Calculated properties

r2SCAN gives Na4 Pd1 Sr1 (Cmcm) an enthalpy of formation of -0.18 eV/atom.

r²SCAN+rVV10 gives Ba2CeS4 (Pbam) a bulk modulus K of 49 GPa.